Calculated properties

GGA-PBEsol predicts that cubic CoCu₂ (Fm3̄m) has a ΔH_f of 0.7 eV/atom. vdW-DF-C09 gives orthorhombic HgZnS₂ (Pmc2₁) a ΔH_f of -0.6 eV/atom. r²SCAN gives trigonal ZnSnWO₆ (P3̄1c) a ΔH_f of -2.0 eV/atom. HSE gives rhombohedral HfZrNbN₂ (R3m) a ΔH_f of -1.4 eV/atom. GGA-PBEsol gives tetragonal NaAgIn₂Te₄ (I4̄2m) a ΔH_f of -0.3 eV/atom. HSE predicts that Ca2Sn2SeS3 (I4/mmm) has a ΔH_f of -1.3 eV/atom. DFT-LDA predicts that monoclinic Sc₆O₃N₂ (C2/m) (remark: doubtful: it includes the strain energy of another functional's geometry) has a ΔH_f of -2.8 eV/atom. GGA-PBEsol predicts that Mg2GaPN4 (Pmn21) has a ΔH_f of -0.9 eV/atom. PET-OMat-S (machine-learned potential) gives monoclinic PtCd₃Ag (Cm) a ΔH_f of -0.2 eV/atom. HSE gives trigonal FeCo₃Ga₂ (P3̄m1) (remark: doubtful) a ΔH_f of -0.3 eV/atom. r2SCAN+D3(BJ) predicts that SrBi2S6 (P-31m) has a ΔH_f of -0.5 eV/atom. GGA-PBEsol gives monoclinic Ti₄Tl₃InSn₄ (Cm) a ΔH_f of -0.1 eV/atom. DFT-LDA gives monoclinic Sr₄SnPbS₆ (C2) a ΔH_f of -1.7 eV/atom. optB88-vdW gives Ir2Co5 (R-3m) (remark: doubtful: it includes the strain energy of another functional's geometry) a ΔH_f of 0.1 eV/atom. DFT-LDA predicts that ScBi7O4S8 (I4mm) (remark: doubtful: it includes the strain energy of another functional's geometry) has a ΔH_f of -1.1 eV/atom. r2SCAN+rVV10 gives tetragonal CoSnPb (P4/mbm) a ΔH_f of 0.2 eV/atom. GGA-PBEsol gives rhombohedral HfTa₂NbC₄ (R3m) a ΔH_f of -0.8 eV/atom. BEEF-vdW predicts that orthorhombic MgSc₆Cu₅ (Cmmm) (remark: doubtful: it includes the strain energy of another functional's geometry) has a ΔH_f of -0.2 eV/atom. PET-MAD-S 1.6 (machine-learned potential) gives orthorhombic Hf₄NbMoN₆ (Amm2) a ΔH_f of -1.6 eV/atom. MACE-MPA-0 (machine-learned potential) predicts that orthorhombic La₂NiSn₄ (Amm2) has a ΔH_f of -0.7 eV/atom. MACE-MPA-0 (machine-learned potential) predicts that tetragonal In₄AsSb₃ (I4̄2m) has a ΔH_f of -0.1 eV/atom. TM gives rhombohedral MgPdO₃ (R3̄) a ΔH_f of -1.5 eV/atom. revTPSS predicts that rock-salt SrS (Fm3̄m) (remark: doubtful: it includes the strain energy of another functional's geometry) has a ΔH_f of -2.3 eV/atom. Experimentally, SrS (Fm-3m) has a formation enthalpy of -472.4 kJ/mol (298 K). GGA-PBEsol predicts that In3GaAl4Sb7As (Pm) has a ΔH_f of -0.1 eV/atom.